{"formula": "WF6 adsorbed on bare monoclinic WO3(001)", "case": "coverage 0.92 per nm², intact", "xc": "rev-vdW-DF2//r2SCAN+rVV10", "remark": "not checked against measurements", "Ead (negative values indicate attraction to the surface) [eV]": -0.45}